crystal; case; method; remark; initial-state As 3d binding-energy shift from the perfect crystal (mean over 3 atoms 3.3 Å from the defect's centre) [eV]; initial-state As 3d binding-energy shift from the perfect crystal (mean over 5 atoms 4.0 Å from the defect's centre) [eV]; initial-state As 3d binding-energy shift from the perfect crystal (mean over 3 atoms 4.8 Å from the defect's centre) [eV]
zinc-blende GaAs; Sn–C complex (Sn_{Ga}–C_{As}), defect charge of 0; r2SCAN; "such values missed their lab check; one k-point can split like atoms by about 0.3 eV"; 0.22; -0.05; -0.08